With r2SCAN, we obtain for AlPt5P (P4/mmm) a density of states within about 0.4 eV of the Fermi level of 0.190 states/eV per atom. Calculations on substitutional Bi on the Ga site (Bi_Ga) (site 1 of 2) in 3R-gallium monoselenide (site fraction 1/14) with LDA (remark: doubtful: it includes the strain energy of another functional's geometry) yield a substitution energy of 2.0 eV. With HSE06, we obtain for Sn substituting for S (site 1 of 2) in Sc2S3 (Fddd) (1 in 24) a lattice constant a of 7.395 Å, a lattice constant b of 10.61 Å, a lattice constant c of 22.11 Å, a mean distance from the doped site to its 4 nearest neighbours of 2.965 Å and a change in volume per atom of 1.606 %. With PBEsol, we obtain for the (0001) surface of MnCo3 (R-3m) (3.9 Å film) a mean distance to the nearest neighbour of 2.378 Å, a distance between the film's outermost nuclei of 2.688 Å and a shortest distance between two atoms of 2.344 Å. Calculations on orthorhombic zirconium(IV) oxide (Pbcn) with HSE06+BSE yield a binding energy of the lowest direct exciton of 0.611 eV, an energy of the lowest bright exciton of 5.368 eV and a refractive index at 589 nm with excitons of 2.185. Experimentally, ZrO2 (phase not stated) has a refractive index of 2.13. With r2SCAN, we obtain for a neutral Sb-on-Ti antisite defect (Sb_Ti) (site 1 of 2) in hexagonal Ti4SiC2Sb (P-6m2) (32 atoms/cell) a mean outward shift of the defect site's first shell of neighbours of 0.129 Å and a largest shift of a host atom of 0.142 Å. Calculations on substitutional In on the Sn site (In_Sn) (site 5 of 5) in monoclinic Sn5Ge3Si4 (Pm) (site fraction 1/10) with PET-OMAD-S (machine-learned potential) yield a substitution energy of 0.2 eV. Calculations on Al substituting for B in MnB2 (P6/mmm) (1 in 16) with r2SCAN (remark: doubtful) yield a density of states within about 0.4 eV of the Fermi level of 0.160 states/eV per atom, a net spin moment of the cell of 0.001 μB and a largest spin moment on one atom of 3.021 μB.